First-principles data

- freestanding ZrO2 membrane with (101) faces and 8 cation layers, derived from the polar oIII polymorph (Pca2_1), polar axis c, with 1 × (Cl⁻ added on the positive face and H⁺ added on the negative face) per 37 Å² cell: r2SCAN+rVV10 (remark: not checked against measurements) average net cation charge from Bader analysis in cation layer 1, counted from the face with positive bound charge 2.60 e, average net cation charge from Bader analysis in cation layer 2, counted from the face with positive bound charge 2.67 e, average net cation charge from Bader analysis in cation layer 3, counted from the face with positive bound charge 2.68 e, average net cation charge from Bader analysis in cation layer 4, counted from the face with positive bound charge 2.68 e, average net cation charge from Bader analysis in cation layer 5, counted from the face with positive bound charge 2.68 e, average net cation charge from Bader analysis in cation layer 6, counted from the face with positive bound charge 2.68 e
- freestanding polar orthorhombic (Pmn2_1) HfO2 (110) slab with 5 cation layers, indexed on a 3.4 × 5.1 × 3.8 Å cell, in-plane lattice relaxed, with areas as cut, bare: r2SCAN+rVV10 (remark: not checked against measurements; the film left that phase as it relaxed, and what it became depends on the search) average Bader charge on the cations of cation plane 1, counting inwards from the surface (mean of the two sides) 2.67 e, average Bader charge on the cations of cation plane 2, counting inwards from the surface (mean of the two sides) 2.68 e, average Bader charge on the cations of cation plane 3, counting inwards from the surface (mean of the two sides) 2.67 e